{"compound": "PtPd2NiGe2", "space_group": "P-4m2, no. 115", "method": "r²SCAN", "cell volume per atom [Å³ per atom]": 14.7}